GGA-PBEsol gives orthorhombic TaZrMo₂P₄ in Pmm2 an electron-phonon resistivity at 300 K of 33 μΩ cm.
optB88-vdW predicts that Fe2P-type Pt₂Ge has a formation energy per atom of -0.3 eV per atom.
GGA-PBEsol predicts that tetragonal Mg₃TiIr₄ in P4/mmm has a N(E) within ~0.2 eV of EF of 0.407 states/eV per atom, a Hill shear modulus of 93.48 GPa, a VRH Young's modulus of 239.1 GPa, an elastic stiffness coefficient c11 of 323.8 GPa, an elastic stiffness coefficient c12 of 98.53 GPa and an elastic stiffness coefficient c13 of 130.3 GPa.
DFT-LDA predicts that Cs2PdClBr3 in Amm2 has a calculated band gap Eg of 1.4 eV.
GGA-PBEsol gives cubic ordered Hf₀.₅Zr₀.₅Mn₂ in F4̄3m (remark: without LO-TO splitting) a highest-frequency Γ mode without LO–TO splitting of 331 cm^-1.
PBEsol+DMFT predicts that hexagonal iron monosilicide in P6/mmm (on the lattice of FeGe) has a largest local d moment surviving at long times in the paramagnet of 1.153 μ_B, a maximum instantaneous local moment of a d shell of 2.000 μ_B and a m*/m_band of 2.828.
HSE gives TaW3 in Immm (+2% biaxial strain in the (001) plane) a lowest zone-center optical phonon frequency (negative if imaginary) of 154.6 cm^-1.
HSE gives monoclinic ordered MgAl₁.₅In₀.₅O₄ in Cm an average electron effective mass of 0.43 m₀.